Computed values

When the reaction [C2H3O2]* + Mo(MeCp)(CO)2(NO) → [C2H3O2]Mo(MeCp)(CO)(NO)* + CO (Mo(MeCp)(CO)2(NO) = dicarbonyl(methylcyclopentadienyl)(nitrosyl)molybdenum) at a full inhibitor layer of acetic acid (bound by AcOH → C2H3O2* + ½ H2; 7.4 per nm²), less one molecule per cell, on bare W(110) (1.48 nm² cell) is calculated with rev-vdW-DF2//r2SCAN+rVV10 (remark: not checked against measurements; an unconfirmed saddle), the ΔETS (vs. separated reactants) is 1.86 eV and the surface reaction barrier starting from the adsorbed state is 2.28 eV. We ran optB88-vdW//r2SCAN+rVV10 on the reaction Hf(NMe2)4 → HfC8H24N4(H)* (in which the surface's O-H bond parts, with what it took from the surface in brackets; Hf(NMe2)4 = tetrakis(dimethylamido)hafnium) at a full inhibitor layer of aniline (bound by aniline + OH* → C6H6N* + H2O; 4.2 per nm²), less one molecule per cell, on amorphous HfO2 with 6.7 OH per nm² (1.19 nm² cell) (remark: not checked against measurements; from a constrained structure, not a true saddle; one patch of a glass that a learned potential made) and found that its ΔETS (vs. separated reactants) is -1.07 eV, its surface reaction barrier starting from the adsorbed state is 0.09 eV and its increase in TS energy caused by the inhibitor, relative to the uninhibited surface, each at its best site is 1.21 eV. When the reaction N-[C2H6ClSi]* + Hf(NMe2)4 → N-Hf(NMe2)3* + [C2H6ClSi]NMe2 (Hf(NMe2)4 = tetrakis(dimethylamido)hafnium) at a full inhibitor layer of dichlorodimethylsilane (bound by SiMe2Cl2 + H* → SiC2H6Cl* + HCl; 2.6 per nm²) on a-Si3N4 slab terminated by NH2 (4.3 nm⁻²) and NH (4.3 nm⁻²) (cell footprint 1.16 nm²) is calculated with rev-vdW-DF2//r2SCAN+rVV10 (remark: not checked against measurements; from a constrained structure, not a true saddle; its edge-sharing tetrahedra may be unusually reactive; one patch of a glass that a learned potential made; the slab has a lower form), the ΔETS (vs. separated reactants) is 4.04 eV and the surface reaction barrier starting from the adsorbed state is 4.71 eV. When the reaction [C3H7O]* + Mo(CO)6 → [C3H7O]Mo(CO)5* + CO at a full inhibitor layer of isopropanol (bound by iPrOH + OH* → C3H7O* + H2O; 3.6 per nm²) on amorphous Al2O3 with 7.2 OH per nm² (1.11 nm² cell) is calculated with HSE06-D3(BJ)//r2SCAN+rVV10 (remark: not checked against measurements; one patch of a glass that a learned potential made; the slab has a lower form), the ΔETS (vs. separated reactants) is 1.27 eV, the surface reaction barrier starting from the adsorbed state is 1.75 eV, the reaction energy with the products still adsorbed, referenced to the separated reactants is 1.02 eV and the reaction energy from the separated reactants to the separated products is 1.04 eV. We ran optB88-vdW//r2SCAN+rVV10 on the reaction MoOF3* + H2 → MoHF3(OH)* on methyl-modified amorphous SiO2 (SiOCH surrogate, 2.8 Si-CH3 and 1.4 OH groups/nm²) with O-H* converted to O-MoOF3* by MoOF4 through HF elimination (cell footprint 1.45 nm²) (remark: not checked against measurements; one patch of a glass that a learned potential made; the reference surface relaxed to a lower form; the slab may have a lower form) and found that its ΔETS (vs. separated reactants) is 2.09 eV and its reaction energy with the products still adsorbed, referenced to the separated reactants is 1.07 eV. We ran rev-vdW-DF2//r2SCAN+rVV10 on the reaction CCTBA → C12H9Co2O6* + H* (by C-H scission; CCTBA = dicobalt hexacarbonyl tert-butylacetylene) on Ru(0001) (clean surface) (cell footprint 1.01 nm²) (remark: r2SCAN+rVV10 missed its lab check on barriers) and found that its ΔETS (vs. separated reactants) is -6.11 eV. When the reaction MoCl5 → MoCl4* + Cl* at a full inhibitor layer of pentanenitrile (bound by BuCN → C5H8N* + ½ H2; 2.6 per nm²), less one molecule per cell, on bare Mo(110) (1.54 nm² cell) is calculated with optB88-vdW//r2SCAN+rVV10 (remark: not checked against measurements), the ΔETS (vs. separated reactants) is -5.29 eV, the surface reaction barrier starting from the adsorbed state is 0.17 eV and the reaction energy with the products still adsorbed, referenced to the separated reactants is -5.59 eV. We ran r2SCAN+rVV10 on the reaction O-H* + HfCl4 → O-HfCl3* + HCl at a full inhibitor layer of butylphosphonic acid (bound by BuPO3H2 + OH* → PC4H10O3* + H2O; 3.4 per nm²), less one molecule per cell, on amorphous MoO3 slab with a surface OH density of 4.1 per nm², modeling the native oxide on molybdenum (cell footprint 1.46 nm²) (remark: not checked against measurements; from a constrained structure, not a true saddle; one patch of a glass that a learned potential made; the reference layer relaxed to a lower form) and found that its ΔETS (vs. separated reactants) is -0.85 eV, its surface reaction barrier starting from the adsorbed state is 0.50 eV and its increase in TS energy caused by the inhibitor, relative to the uninhibited surface, each at its best site is -0.17 eV. When the reaction MoCp2H2 → C10H11Mo* + H* (by C-H scission, with further changes of bonds; MoCp2H2 = bis(cyclopentadienyl)dihydridomolybdenum) on clean C54-TiSi2(001) (cell footprint 1.57 nm²) is calculated with optB88-vdW//r2SCAN+rVV10 (remark: r2SCAN+rVV10 missed its lab check on barriers; a higher saddle may lie on the way; the slab has a lower form), the ΔETS (vs. separated reactants) is -1.66 eV. When the reaction Ta-O + H2O → Ta-OH + H-O of one molecule with one Ta-O bond in Ta2O5 (amorphous) (single 2.06 Å bond picked for low TS energy, attacked Ta 5-fold coordinated by O, leaving O 2-fold coordinated by Ta, bond angle at that O 139°) is calculated with PBE0-D3(BJ) on r2SCAN+rVV10 geometries (remark: barely checked against measurements; a learned potential made the glass; other bonds change too; probably about 0.2 eV too low, to judge by coupled cluster on molecules; the search is unsure in glasses with a metal; the attacked bond doesn't fully break), the ETS (vs. free gas + empty glass) is -0.23 eV. We ran rev-vdW-DF2//r2SCAN+rVV10 on the reaction Ru(EtCp)2 → C14H17Ru* + H* (by C-H scission; Ru(EtCp)2 = bis(ethylcyclopentadienyl)ruthenium) at a full inhibitor layer of butanethiol (bound by BuSH → C4H9S* + ½ H2; 6.1 per nm²) on Co(0001) (clean surface) (cell footprint 1.47 nm²) (remark: not checked against measurements; a surface atom is drawn up, over an unknown barrier; from a constrained structure, not a true saddle) and found that its ΔETS (vs. separated reactants) is 4.75 eV, its surface reaction barrier starting from the adsorbed state is 5.20 eV and its increase in TS energy caused by the inhibitor, relative to the uninhibited surface, each at its best site is 5.13 eV. We ran optB88-vdW//r2SCAN+rVV10 on the reaction C5H4N* + H2 → pyridine + H* at a full inhibitor layer of pyridine (bound by pyridine → C5H4N* + ½ H2; 4.7 per nm²) on bare Cu(111) (1.48 nm² cell) (remark: r2SCAN+rVV10 missed its lab check on layers' densities and losses) and found that its ΔETS (vs. separated reactants) is 0.93 eV, its largest barrier from any local minimum along the path is 0.80 eV, its reaction energy with the products still adsorbed, referenced to the separated reactants is -0.70 eV, its reaction energy from the separated reactants to the separated products is 0.01 eV and its desorption energy E_des of the gas-phase product is 0.71 eV.